Computed values

## (100)-oriented double perovskite Cs2AgAuCl6 surface (No. 139), film thickness 7.2 Å
DFT (LDA) results
VBM depth below vacuum: 6.6 eV

## Mg2Fe3P (No. 166), substitutional ruthenium on the iron site, substitution level 1/12
DFT-PBEsol results
remark: not the ground state
substitution energy: 0.0 eV

## Mg2Cd4Zn2PTe7 (No. 160), middle pair
PET-OMat-S (machine-learned potential) results
pair interaction energy E_int (negative values indicate attraction): 0.568 eV

## W2MoGe3Si3 (No. 42), substitutional aluminum on the silicon site (next to 1 Ge, 4 Mo, 4 Si and 1 W), substitution level 1/12
r2SCAN+SOC results
electronic density of states near the Fermi level (within about 0.4 eV): 0.199 states/eV per atom

## ZrNbTe4 (No. 12), 2D sheet, 1L
DFT-r2SCAN results
work function φ: 4.7 eV

## palmierite-type Ba3Nb2O8 (No. 166), substitutional cerium on the niobium site, substitution level 1/4
DFT-HSE06 results
remark: doubtful: the run may have ended in a false, metastable or unconverged electronic or spin state
calculated largest Eg near the Fermi energy: 3.002 eV
calculated HOMO-LUMO gap: 0.000 eV

## VWTaC3 (No. 156), substitutional chromium on the vanadium site, substitution level 1/4
DFT-HSE06 results
spin polarization near the Fermi level: 15.32 %
max. atomic spin moment ms: 2.545 μB

## A15 Ti3Ir
DFT-r2SCAN results
electronic density of states near the Fermi level (within about 0.4 eV): 1.233 states/eV per atom

## Ta3Mo2Fe (P4/mmm)
PET-OMat-S (machine-learned potential) results
V/N: 16 Å³ per atom

## (100)-oriented Ca3Ag2 surface (No. 127), film thickness 12.0 Å
PET-OMat-S (machine-learned potential) results
surface energy per unit area: 0.6 J/m²

## Mg3RhAl3Si2 (No. 157), neutral magnesium-on-aluminum antisite defect, 54-atom supercell
DFT-PBEsol results
electronic density of states near the Fermi level (within about 0.4 eV): 0.330 states/eV per atom

## Hf2TiMo3N6 (No. 1), neutral titanium-on-molybdenum antisite defect (site 2 of 3), relative to the pure elements, supercell of 36 atoms
MACE-MPA-0 (machine-learned potential) results
defect formation enthalpy ΔHf: -2.6 eV